First-principles data

Pb2ZrTiO6 (R3m, No. 160), Co interstitial by DFT-HSE06 (remark: a lower state may be missing; less sure for a partly filled d or f shell; a charge may not be stable; the carriers may be the host's own; the host's gap is unsure; this method missed its lab check) -> E(0/−) - E_VBM 3.35 eV, E_CBM - E(0/−) 0.57 eV
one Si atom on free-standing monolayer 1H-WS2 with two S vacancies, one in each face and as close as they can be, at the transition state for passing through by r2SCAN+rVV10 (remark: bonds of the sheet break open) -> distance from the midplane of the sheet 0.00 Å, Si Bader charge 0.84 e, magnetic moment in the PAW sphere of Si 0.00 μ_B, nearest-neighbour Si(guest)–W(sheet) separation 2.27 Å, displacement of the most displaced sheet atom 0.63 Å, sheet distortion energy ΔE_dist 5.14 eV
bixbyite In2O3, In-site Ti complexed with the O self-interstitial, charge +2, spin 1/2, on the In site with 6 O at a mean 2.19 Å, about C1 symmetry, nucleus: In with 6 O at 2.10 to 2.31 Å, 4.52 Å from the atom with the most spin by DFT-HSE06 (remark: the isotropic part lacks core polarization) -> ¹¹⁵In isotropic hyperfine constant -11.4 MHz, anisotropic ¹¹⁵In hyperfine interaction constant b (A∥ = a + 2b) -0.13 MHz
a-InGaZnO (In:Ga:Zn = 1:3:6), Zn atom (neighbours O at 1.90, 1.91, 2.05 and 2.09 Å; nearest metal Zn at 2.88 Å; 2.42 Å from the defect) at interstitial H (charge +1; as a hydroxyl; nearest metals Zn at 2.3 Å, Zn at 2.4 Å, Zn at 2.8 Å, Zn at 2.9 Å and In at 2.9 Å) by LAK ΔSCF on r2SCAN geometries (remark: not checked against measurements; a learned potential made the glass; without the cell's charged background, about 0.2 eV higher per unit of positive charge) -> XPS chemical shift ΔEb of the Zn 2p level relative to its mean in the defect-free film -0.05 eV